Calculated properties

## c-diindium trioxide, substitutional niobium impurity at the indium site, at the 24d position, 6 × O at ⟨d⟩ = 2.19 Å
r²SCAN results
net atomic charge of Nb from Bader analysis, defect charge state +2: 2.86 e

## baddeleyite (zirconium(IV) oxide), substitutional niobium impurity at the zirconium site
r²SCAN results
net atomic charge of Nb from Bader analysis, defect charge state +1: 2.88 e
net atomic charge of Nb from Bader analysis, defect charge state 0: 2.53 e
net atomic charge of Nb from Bader analysis, defect charge state -1: 2.16 e